According to PET-OMAD-S (machine-learned potential), Al4BP5 in R3m has a bulk modulus B of 90 GPa.
According to r²SCAN, Ba2MoWO6 in Fm-3m has a bulk modulus B of 177 GPa.
At the MACE-MPA-0 (machine-learned potential) level, Sc2Zn5Ga in Amm2 shows a bulk modulus B of 70 GPa.
According to r²SCAN, WCo2Al3 in P4/mmm has a bulk modulus B of 193 GPa.
According to SevenNet-0 (machine-learned potential), Hg2Mg3Se5 in R3m has a bulk modulus B of 45 GPa.
At the GGA-PBEsol level, CuFeBr2I2 in P1 shows a bulk modulus B of 9 GPa.
According to PET-OMat-S (machine-learned potential), ZrCuGe in I4/mmm has a bulk modulus B of 126 GPa.
According to GGA-PBEsol, LaNiAl in C2/m has a bulk modulus B of 73 GPa.